Computed values

r2SCAN run on quartz (silica) (P3_221), nearest-neighbor V_O–Hf_Si pair, spin magnetic moments of 1 and 0 μB in charge states +1 and 0, respectively (remark: one charge is never the lowest (negative U); such values missed their lab check) finished: emission FWHM at 0 K for electron capture in charge state +1 = 0.69 eV
DD-r²SCAN run on monoclinic zirconia (P2_1/c), Cr_Zr, spin magnetic moments of 0 and 1 μB in charge states +2 and +1, respectively (remark: the same atoms are lower as another defect; the spin is unsure; a lower electronic state was found; such values missed their lab check) finished: emission FWHM at 0 K for electron capture in charge state +2 = 0.55 eV
HISS run on monoclinic HfO2 (P21/c), vacancy of O, on the O site with 3 Hf neighbours at a mean 2.08 Å, net spin 1 μB at charge +1 and 0 μB at charge 0, in a metastable form at charge 0 (remark: the host also self-traps holes; such values missed their lab check) finished: FWHM at 0 K of the luminescence from hole capture by a centre of charge 0 = 0.50 eV
HSE06 run on 4H-SiC (P63mc), vacancy of Si, on the hexagonal site of Si, net spin 2 μB at charge 0 and 3 μB at charge -1, in a metastable form at charge 0 (remark: may be a broken-symmetry spin state; such values missed their lab check) finished: emission FWHM at 0 K for electron capture in charge state 0 = 0.32 eV, FWHM at 0 K of the luminescence from hole capture by a centre of charge -1 = 0.32 eV
DD-r²SCAN run on Si (silicon), Hf_i, spin magnetic moments of 2 and 3 μB in charge states +2 and +1, respectively (remark: the spin is unsure; such values missed their lab check) finished: emission FWHM at 0 K for electron capture in charge state +2 = 0.10 eV, FWHM at 0 K of the luminescence from hole capture by a centre of charge +1 = 0.11 eV
HISS run on GaN (gallium nitride), nearest-neighbor V_N–Si_Ga pair, spin magnetic moments of 1 and 0 μB in charge states +3 and +2, respectively, metastable in charge state +3 (remark: one charge is never the lowest (negative U); the pair isn't bound at some charges; such values missed their lab check) finished: emission FWHM at 0 K for electron capture in charge state +3 = 0.46 eV
DD-r²SCAN run on beta-silicon nitride, Rh_i, spin magnetic moments of 1 and 0 μB in charge states 0 and -1, respectively (remark: such values missed their lab check) finished: emission FWHM at 0 K for electron capture in charge state 0 = 0.46 eV
r2SCAN run on diamond-cubic Ge (Fd-3m), Cr on Ge's site, net spin 2 μB at charge 0 and 3 μB at charge -1 (remark: may be a broken-symmetry spin state; such values missed their lab check) finished: FWHM at 0 K of the luminescence from hole capture by a centre of charge -1 = 0.08 eV
r2SCAN run on monoclinic gallium oxide, V_O, O site with Ga coordination number 3 and average bond distance 1.91 Å, supercell moment 1 μB for charge +1, 0 μB for charge 0, metastable atomic arrangement for charge 0 (remark: one charge is never the lowest (negative U); the host also self-traps holes; such values missed their lab check) finished: FWHM at 0 K of the luminescence from hole capture by a centre of charge 0 = 0.50 eV